Computed values

Calculations on the junction between Sr₀.₅Ca₀.₅HfO₃ and PbTiO₃ grown on PrScO₃(001) with a dielectric-dependent hybrid + SOC (remark: this method failed a lab check: barrier for electrons) yield a band offset CBM(second layer) − CBM(first layer) of -2.619 eV.
With r2SCAN+rVV10, we obtain for a ScNi₂(111) [Fd3̄m]/BN(0001) [P6₃/mmc] junction a closest atomic contact across the interface of 2.14 Å and a potential step due to the interface dipole of 1.25 eV.
With r2SCAN+rVV10, we obtain for P63/mmc Ti3Al(0001) on Fm-3m PrH2(111) a work of interfacial separation of 2.17 J/m^2, a closest atomic contact across the interface of 1.98 Å and a ΔΦ (film relative to the substrate) of 1.38 eV.
With DFT-r2SCAN, we obtain for amorphous Al0.5Si0.5N1.17 on 4H-SiC (remark: a learned potential made the glass) a dielectric film density of 2.800 g/cm^3 and an ion-clamped dielectric constant of the insulator of 3.955.
With DFT-r2SCAN, we obtain for CuAl2 on diamond(001) a specific interface energy γi of 3.68 J/m^2.
With r2SCAN+rVV10 with HSE06 band edges, we obtain for CoAl(110) [Pm3̄m]/As₂Se₃(010) [P2₁/c] (remark: this method failed a lab check: a barrier's change between two metals on one substrate) a ΦBn of 1.50 eV and a ΦBp of 0.46 eV.
Calculations on P solute in Pd at 400 K with DFT-r2SCAN yield a ΔG_seg at grain boundaries of -1.482 eV, a ΔE_seg (deepest site) of -1.800 eV and a volume misfit of the solute atom of 19.827 Å^3.
Calculations on the crystalline Ru–a-HfO₂ interface with DFT-r2SCAN (remark: a learned potential made the glass; this method failed its lab check) yield an EWF of 4.438 eV.